Calculated properties

Q: What does r²SCAN+rVV10 give for the KErTe2(0001)/WSe2(0001) interface?
A: The ideal work of separation is 0.281 J/m^2, the shortest nearest-neighbor distance across the interface is 3.28 Å and the interface dipole potential is -2.23 eV.

Q: What does r²SCAN+rVV10 give for the GaF3(10-14)/BaSe(100) interface?
A: The ideal work of separation is 0.880 J/m^2, the shortest nearest-neighbor distance across the interface is 2.44 Å and the interface dipole potential is 3.33 eV.

Q: What does r²SCAN+rVV10 with HSE06 band edges give for Ge(110) on NaCl(100), fit 2?
A: The barrier height for holes going from Ge to NaCl is 3.08 eV and the barrier height for electrons going from NaCl to Ge is -2.93 eV.

Task: estimate the r²SCAN+rVV10 result for Pm-3m HoHg(110) on F-43m YNiBi(110) (remark: this method failed a lab check: work of separation).
Answer: ideal work of separation 1.99 J/m^2